Within PBE0-D3(BJ), the gas-phase reaction Mg(OtBu)2 → Mg(OH)(OtBu) + Me2C=CH2 is found to have a magnitude of the transition state's imaginary frequency of 1646 cm-1, a C-H distance in the transition state (breaking bond) of 1.505 Å, a O-C distance in the transition state (breaking bond) of 1.735 Å and a O-H distance in the transition state (forming bond) of 1.149 Å.
An O atom (bonded to 2 Ga and 1 Zn; 2.64 Å from the defect) at interstitial H (charge +1; as a hydroxyl; nearest metals In at 2.4 Å, Ga at 2.5 Å, Ga at 2.6 Å, Ga at 2.8 Å and Ga at 3.0 Å) in amorphous mixed oxide of indium, gallium and zinc in the atomic proportions 1:4:1 was studied in LAK on r2SCAN geometries (remark: such values missed their lab check; a learned potential made the glass), where its quadrupole coupling C_Q of ¹⁷O equals 4.82 MHz.
Ir(CH$_{2}$CHCH$_{2}$)(ads) → Ir(CH$_{2}$CCH$_{2}$)(ads) + H(ads) on the Ir(111) surface was studied in harmonic transition-state theory on r2SCAN+rVV10//rev-vdW-DF2 (remark: the same calculation in rev-vdW-DF2 missed its lab check on barriers), where its log10 of the forward rate constant in s⁻¹ (200 °C) equals 3.4, its log10 of the forward rate constant in s⁻¹ (300 °C) equals 4.9, its log10 of the forward rate constant in s⁻¹ (400 °C) equals 5.9 and its log10 of the backward rate constant in s⁻¹ (300 °C, per site at unit coverages) equals 7.1.
an overlayer of OH species on the ZrSi$_{2}$(021) slab terminated by Si atoms (bulk axes c < a < b) (periodic surface cell of 0.92 square nanometres) was studied in rev-vdW-DF2 (remark: not checked against measurements; the surface itself rearranges; at best metastable in rev-vdW-DF2; lies above a mixture of thinner and denser layers in rev-vdW-DF2; may be far too high, as forms that rebuild the surface were set aside), where its mean formation energy per adsorbate (16.4 per nm², against H2O(g) and H2(g)) equals -1.02 eV.
Zn at the Σ11 STGB (boundary plane (113), tilt axis [1-10]) in fcc Cu (taking the place of copper atoms, 1.18 solute atoms per square nanometre) was studied in PBEsol + Landauer transport (remark: the same calculation in r2SCAN missed its lab check on pure metals' clean boundaries; may not be converged), where its specific resistance added to the clean boundary's equals 0.0006 fΩ m², its specific resistance equals 0.0657 fΩ m², its mean electron reflection probability equals 6.95 % and its Landauer conductance per area equals 1.058 ×10¹⁵ S/m².
a vacancy of S in free-standing monolayer MoS2 (2H) under 4% biaxial tension was studied in r2SCAN+rVV10 + spin-orbit coupling (remark: such values missed their lab check), where its transition level above valence band (+1/0) equals -0.58 eV, its transition level below conduction band (+1/0) equals 1.45 eV, its transition level relative to the vacuum level (+1/0) equals -6.47 eV, its transition level above valence band (0/-1) equals 0.88 eV, its transition level below conduction band (0/-1) equals 0.00 eV and its transition level relative to the vacuum level (0/-1) equals -5.02 eV.
gaseous Ru(CO)4(OH2) (name: aquatetracarbonylruthenium) was studied in ωB97M-V//ωB97X-D3(BJ) (remark: not checked against measurements), where its vertical ionization energy equals 7.81 eV, its adiabatic ionization energy equals 6.73 eV, its vertical electron affinity equals 0.58 eV, its adiabatic electron affinity (the anion is in loosely held pieces) equals 1.69 eV and its anion vertical detachment energy (the anion is in loosely held pieces) equals 3.03 eV.
an extra Cu atom in fluorosilicate glass (SiOF) with 7% F (charge +1, mean over cells) was studied in DD-PBE0 on r2SCAN geometries (remark: not checked against measurements; the glass is a bond-switching model), where its barrier to migrate 10 Å from its lowest site equals 0.53 eV.